With r2SCAN, we obtain for a Cd atom occupying a Mg lattice site (Cd_Mg) in As3 Mg1 Rh6 Si1 [P-6m2] (with 16.7% cadmium) a density of states within about 0.4 eV of the Fermi level of 0.434 states/eV per atom.